First-principles data

[DFT (PBE)] CaAl2Si2 (P-3m1): enthalpy of formation = -0.3 eV/atom
[DFT (r2SCAN)] Sc2Mg2Rh7P6 (Pn-3m, No. 224): enthalpy of formation = -1.0 eV/atom
[r2SCAN+rVV10] Pb3Mg4TiO12 (R3, No. 146): enthalpy of formation = -2.2 eV/atom
[HSE06+D3] beta-lead(IV) oxide: enthalpy of formation = -0.8 eV/atom; vs experimental value: formation enthalpy -277.4 kJ/mol (tetragonal, 298 K)